DFT results

* AlIr2Sr2 (space group #71): DFT (r2SCAN) DOS at the Fermi level 0.37 per eV per atom
* Al4C2SeS (space group #82): DFT (r2SCAN) centroid of the occupied S 3p PDOS (E_VBM = 0) -3.42 eV
* Ca2Sn2S5 (space group Cmc21): r2SCAN+rVV10 enthalpy of formation -1.29 eV atom⁻¹
* PrCuIn (space group P-62m): DFT (r2SCAN) bulk modulus B0 72 GPa
* C10H22O4 (space group P21/c): r2SCAN+rVV10 shifted to the HSE06 gap RI at 589 nm (vibration direction 25° from a) 1.56, refractive index along the b axis at 589 nm 1.59, n(589 nm) at 14° from c 1.59
* PrAuSn (space group P63mc): DFT (r2SCAN) dNN(Au–Sn) 2.83 Å, dNN(Pr–Au) 3.11 Å
* MnBe2BaCl8 (space group #148): r2SCAN+U density of states effective mass for electrons 7.1 m_e, NC (300 K) 4.7e+20 cm⁻³, separation between the lowest conduction band and the next one of the same spin 0.00 eV, E_CBM(opposite spin) − E_CBM 0.40 eV, hole effective mass 3.8 m_e, DOS effective mass m*_DOS (holes) 5.0 m_e
* Sr3GaSn2 (space group Pnma): DFT (r2SCAN) Sr 4d partial density of states at the Fermi level per eV per Sr atom 0.48, Ga 4s partial density of states at the Fermi level per eV per Ga atom 0.041, Ga 4p partial density of states at the Fermi level per eV per Ga atom 0.42, Sn 5s partial density of states at the Fermi level per eV per Sn atom 0.010, Sn 5p partial density of states at the Fermi level per eV per Sn atom 0.49
* CsKMn2Cl6 (space group C2/c): r2SCAN+U+rVV10 maximum sphere-projected spin moment 4.30 μ_B, min E(other magnetic orders) − min E(altermagnetic orders) -0.1 meV per magnetic atom
* IrCu2O5 (space group #15): DFT (r2SCAN) ρλ along the worst axis 78.7 ×10⁻¹⁶ Ω m²
* PdCa2Si (space group #160): r2SCAN+rVV10 absorptive part of the interband relative permittivity at 3 eV 3.7, absorptive part of the interband relative permittivity at 5 eV 5.1
* tin(II) sulfide (SnS) (space group #19): r2SCAN+rVV10 enthalpy of formation -0.50 eV atom⁻¹; vs experimental value: SnS (Pnma): formation enthalpy -100 kJ/mol, or -0.518 eV/atom (298 K)
* hexagonal SnMn3 (space group #194): DFT (r2SCAN) lightness (L*) 76, redness (a*) 2, b* coordinate in CIELAB colour space 4, CIELAB chroma 5
* C5H8ClNO3 (space group P212121): r2SCAN+rVV10 hull distance 190 meV per atom, cohesive energy (E_coh) 4.51 eV atom⁻¹, crystallographic density Dx 1.56 g/cm^3
* SnMgPb2Cl8 (space group #10): r2SCAN+rVV10 density of states effective mass for electrons 1.6 m_e, NC (300 K) 5.1e+19 cm⁻³, splitting between the lowest and second-lowest conduction bands 0.19 eV, hole effective mass 1.3 m_e, DOS effective mass m*_DOS (holes) 2.1 m_e, valence band effective density of states Nv at room temperature 7.9e+19 cm⁻³
* CoMg2Ge (space group #194): DFT (r2SCAN) n(Co 3d) per atom summed over filled states 8.2, occupied Co 3d band center relative to the Fermi level -1.28 eV, n(Ge 4s) per atom summed over filled states 1.6, occupied Ge 4s band center relative to the Fermi level -9.03 eV, n(Ge 4p) per atom summed over filled states 3.7, occupied Ge 4p band center relative to the Fermi level -3.32 eV